Simulation summary

r2SCAN meta-GGA predicts that CaAl2 in P63/mmc has a N(EF) of 0.14 per eV per atom.
r2SCAN meta-GGA gives orthorhombic Co2NiPt6 in Fmmm a C44 of 111 GPa, a C55 of 155 GPa and a C66 of 112 GPa.
r2SCAN meta-GGA gives orthorhombic MgCrB4 in Immm a net spin moment of 0.00 μ_B/atom.
r2SCAN+rVV10 gives orthorhombic CsTl2MgCl5 in Immm an effective electron mass in the c direction of 0.56 m0, an electron effective mass along [100] of 0.97 m0 and an electron m* (∥ b) of 3.8 m0.
r2SCAN meta-GGA predicts that Ba2CaMg16 in R3m has a C11 of 58.8 GPa, a C12 of 17.8 GPa, a C13 of 15.9 GPa, a C33 of 61.5 GPa, a C44 of 17.6 GPa and a C14 of -2.3 GPa.
r2SCAN+U gives monoclinic CeBiFe2O6 in Pc a nearest-neighbour Fe–O distance of 1.98 angstrom, a nearest-neighbour Bi–O distance of 2.28 angstrom and a nearest-neighbour Ce–O distance of 2.37 angstrom.
r2SCAN meta-GGA gives tetragonal ZrTiGe in P4/nmm a modulus of rigidity of 78.3 GPa, a modulus of elasticity of 197 GPa, a ν of 0.25, a D_calc of 6.43 g/cm^3, a hydrostatic bulk modulus of 133 GPa and a universal anisotropy index A^U of 1.2.
r2SCAN+rVV10 predicts that monoclinic C5H5CuIN3O in C2/c has a B/G of 3.23, a speed of sound (longitudinal) of 3.02 km s⁻¹, a vt of 1.41 km s⁻¹, an average sound velocity of 1.59 km s⁻¹, a T_Debye of 206 K and a minimum lattice thermal conductivity of 0.62 W/(m K).
r2SCAN meta-GGA gives hexagonal Nb3WS6 in P6_322 a N(EF) including spin-orbit coupling of 0.20 per eV per atom and an E_coh (SOC) of 5.54 eV/atom.
r2SCAN meta-GGA gives orthorhombic BaSr4Pd2 in Ima2 a per-atom electron population of the occupied Ba(5p) states of 6.0, a band center ε_5p − EF of occupied Ba states of -14.57 eV, a per-atom electron population of the occupied Pd(4d) states of 9.7 and a band center ε_4d − EF of occupied Pd states of -2.79 eV.
r2SCAN + spin-orbit coupling predicts that trigonal NaTlCeCl6 in P-31c has a spin-splitting energy ΔE (VB) of 0.00 meV, a valence-band linear Rashba/Dresselhaus spin-splitting coefficient of 0.00 eV Å, a spin splitting of the conduction band of 0.00 meV and a k-linear conduction-band spin-splitting coefficient of 0.00 eV Å.
r2SCAN+U gives monoclinic Na2NiIrO4 in P2/m a maximum local spin magnetic moment μ_spin within a sphere of 1.64 μ_B.